Computed values

Formula  Space group  Theory  Remark  Result
In2GaAlSb2P2  P1, triclinic  PBEsol  doubtful  mean electronic relative permittivity 13.53; long-wavelength refractive index (mean over directions) 3.678
rock-salt magnesium monosulfide  -  PBEsol  -  shear modulus (Hill average) 55.18 GPa; Young's modulus (Hill average) 134.3 GPa; energy relative to the P42/mnm structure -98.59 meV/atom; Poisson's ratio (Hill average) 0.217; longitudinal speed of sound in a polycrystal 7.523 km/s
Hf3ZrCN3  Pm-3m, cubic  HSE06  -  volume 11.9 Å³ per atom
NiPt3Al8  Pm-3m, cubic  PET-OMat-S (machine-learned potential)  -  volume 17.0 Å³ per atom